Computed values

[HSE06 hybrid DFT] In2Ga2AlP5 [#119]: calculated band gap = 2.23 eV
[PBE0] Zn2SiO4 [#121], +1% axial strain in the [001] direction: calculated band gap = 5.31 eV [lab value: unstrained Zn2SiO4 (willemite, R-3): band gap 5.4 eV]
[AM05] La3FeSb [P4mm]: calculated band gap = 0.00 eV
[r²SCANh] In2Ga3NAs4 [R3m]: calculated band gap = 0.00 eV
[DFT-LDA] Sc2HfAlC [#123]: calculated band gap = 0.00 eV
[HSE06 hybrid DFT] zinc-blende BP [#216], -3.6% axial strain in the [001] direction: calculated band gap = 1.30 eV [lab value: unstrained BP (F-43m): band gap 2.0 eV (298 K)]
[PBE0-1/3] uzonite (As4S5), at 4 GPa: calculated band gap = 3.18 eV
[HSE06 hybrid DFT] SrLaAg2Ge2 [P-3m1] (remark: doubtful: it relaxed to a cell whose proportions differ from the given one's by over 8%): calculated band gap = 0.00 eV
[PBEsol+DMFT] VFeCoGe [#216]: calculated band gap = 0.00 eV
[HSE06+D3] PSF3 [#31], at 1.5 GPa: calculated band gap = 6.08 eV
[HSE06 hybrid DFT] CuAl7 [#47]: calculated band gap = 0.00 eV
[vdW-DF3-opt1] WVC2 [R-3m], on the lattice of WTiC2: calculated band gap = 0.00 eV
[HSEsol] NbP2 [#12]: calculated band gap = 0.00 eV
[HSE06 hybrid DFT] AlB2P3 [#156]: calculated band gap = 0.82 eV
[HISS+SOC] OsOBr2 [#71]: calculated band gap = 0.00 eV
[r²SCAN+D3(BJ)-ATM] As2O2Te [#139]: calculated band gap = 0.00 eV
[HSE06 hybrid DFT] stannite Cu2CdSnSe4 [#121]: calculated band gap = 0.61 eV [lab value: band gap 0.96 eV (tetragonal)]
[HSE06 hybrid DFT] BaNiGa2 [R-3m], on the lattice of BaIrGa2: calculated band gap = 0.00 eV
[PBEsol+DMFT] HfVF6 [#225]: calculated band gap = 4.13 eV
[DFT (PBEsol)] InSn [#123], at 3 GPa: calculated band gap = 0.00 eV [lab value: InSn (phase not stated) at ambient pressure: band gap 0 eV (a metal, no gap)]
[BLYP] In5AlAs6 [#25]: calculated band gap = 0.00 eV
[PBE0] BaSrSeSO8 [#156]: calculated band gap = 6.98 eV
[r2SCAN meta-GGA] Al2B3N5 [#44], +2% (001) biaxial strain: calculated band gap = 3.64 eV
[r2SCAN meta-GGA] V2BC [Amm2]: calculated band gap = 0.00 eV